DFT results

Rb2CaMgSb2 (P-4m2)
functional: r2SCAN+rVV10 shifted to the HSE06 gap
refractive index at long wavelengths: 2.58
electronic permittivity: 6.65
refractive index at 589 nm: 3.08
birefringence at long wavelengths: 0.041
birefringence at 589 nm: 0.062
onset of direct absorption at 1 per μm: 1.98 eV